Simulation summary

## carborundum (SiC) in #194, (10-10) face, 12.4 Å slab
LDA results
N(E) within ~0.2 eV of E_F: 0.371 states/eV per atom

## RuAl2Co in #225, (110) face, 4.1 Å slab
PBE results
N(E) within ~0.2 eV of E_F: 1.605 states/eV per atom

## molybdenum (Mo) in #229, (110) face, 20.1 Å slab
PBEsol results
N(E) within ~0.2 eV of E_F: 0.777 states/eV per atom

## RhAl3 in #221, (111) face, 11.1 Å slab
WC results
N(E) within ~0.2 eV of E_F: 0.320 states/eV per atom

## PtNiGeSi in #11
PBE results
N(E) within ~0.2 eV of E_F: 0.344 states/eV per atom

## HfNi2Si2 in #139, (100) face, 9.3 Å slab
WC results
N(E) within ~0.2 eV of E_F: 0.699 states/eV per atom

## WMo2 in #69
LDA results
N(E) within ~0.2 eV of E_F: 0.580 states/eV per atom
mean Fermi velocity ⟨v_F⟩: 7.391 10⁵ m/s

## ScTaC2 in #166, (11-20) face, 9.5 Å slab
RPBE results
N(E) within ~0.2 eV of E_F: 0.274 states/eV per atom

## NbSiC2 in #186, (10-10) face, 13.7 Å slab
PBE results
N(E) within ~0.2 eV of E_F: 0.395 states/eV per atom

## Mo3Al in #71, (010) face, 4.4 Å slab
r²SCAN+rVV10 results
N(E) within ~0.2 eV of E_F: 1.086 states/eV per atom

## TiVO4 in #113, (100) face, 6.8 Å slab
r2SCAN results
remark: doubtful
N(E) within ~0.2 eV of E_F: 0.216 states/eV per atom
degree of spin polarisation around E_F: 99.10 %

## W2Mo in #69, (001) face, 13.5 Å slab
PBE results
N(E) within ~0.2 eV of E_F: 0.637 states/eV per atom

## HfVN2 in #187
PBE results
N(E) within ~0.2 eV of E_F: 0.442 states/eV per atom
mean Fermi velocity ⟨v_F⟩: 3.277 10⁵ m/s

## TiHfCN in #123, (110) face, 6.7 Å slab
PBEsol results
N(E) within ~0.2 eV of E_F: 0.274 states/eV per atom

## InGaTe2 in #166, (11-20) face, 6.4 Å slab
PBE results
N(E) within ~0.2 eV of E_F: 0.274 states/eV per atom

## lutecium (Lu) in #194, (11-20) face, 7.0 Å slab
PBEsol results
N(E) within ~0.2 eV of E_F: 1.800 states/eV per atom

## Co2NiSi6 in #139, (100) face, 7.5 Å slab
PBE results
N(E) within ~0.2 eV of E_F: 0.525 states/eV per atom

## HfTiN2 in #12, (010) face, 4.6 Å slab
r2SCAN results
N(E) within ~0.2 eV of E_F: 0.617 states/eV per atom

## TiNbSi2 in #65, (010) face, 6.7 Å slab
LDA results
N(E) within ~0.2 eV of E_F: 0.823 states/eV per atom

## NiCu6 in #12, (100) face, 4.2 Å slab
PBE results
remark: doubtful: the k-mesh, or the interpolation on it, may be too coarse
N(E) within ~0.2 eV of E_F: 0.499 states/eV per atom

## elemental gallium (Ga) in #64, (010) face, 19.1 Å slab
r²SCAN+D3(BJ) results
N(E) within ~0.2 eV of E_F: 0.402 states/eV per atom

## CrCoCu in #44, (100) face, 5.0 Å slab
PBEsol results
remark: doubtful
N(E) within ~0.2 eV of E_F: 1.082 states/eV per atom

## cobalt metal (Co), (111)-oriented slab, thickness ~8 Å, Ru replacing the outermost Co atoms
PBE results
N(E) within ~0.2 eV of E_F: 1.534 states/eV per atom
degree of spin polarisation around E_F: -8.66 %
maximum local spin moment: 1.195 μ_B

## PtNi3 in C2/m, (100) surface, 8.5 Å film
r2SCAN results
N(E) within ~0.2 eV of E_F: 0.904 states/eV per atom
degree of spin polarisation around E_F: -66.17 %
maximum local spin moment: 0.997 μ_B